According to LDA, cubic Rb3CsF4 (Pm-3m) has a transverse elastic wave velocity in the polycrystal of 1.831 km s⁻¹ and a Debye temperature from elastic constants of 219.4 K.

At the LDA level, HfZn3 (Fm-3m) shows a transverse elastic wave velocity in the polycrystal of 2.055 km s⁻¹ and a Debye temperature from elastic constants of 283.3 K.

According to PET-OMAD-S (machine-learned potential), cubic WV (Pm-3m) has a transverse elastic wave velocity in the polycrystal of 2.114 km s⁻¹ and a Debye temperature from elastic constants of 293.3 K.

At the GGA-PBEsol level, Ba2Mg4SbAs3 (Cm) shows a transverse elastic wave velocity in the polycrystal of 2.722 km s⁻¹ and a Debye temperature from elastic constants of 296.3 K.

According to GGA-PBEsol, cubic CdMg3O4 (Pm-3m) has a transverse elastic wave velocity in the polycrystal of 4.298 km s⁻¹ and a Debye temperature from elastic constants of 646.8 K.

According to GGA-PBEsol, rhombohedral YNaSe2 (R-3m) (-1.6% biaxial strain in the (0001) plane) has a transverse elastic wave velocity in the polycrystal of 2.453 km s⁻¹ and a Debye temperature from elastic constants of 279.3 K.

According to PET-OMAD-S (machine-learned potential), tetragonal PbBaF4 (P4/mmm) has a transverse elastic wave velocity in the polycrystal of 1.688 km s⁻¹ and a Debye temperature from elastic constants of 215.3 K.

According to GGA-PBEsol, YScAlN3 (P3m1) (-1% biaxial strain in the (0001) plane) has a transverse elastic wave velocity in the polycrystal of 5.081 km s⁻¹ and a Debye temperature from elastic constants of 753.5 K.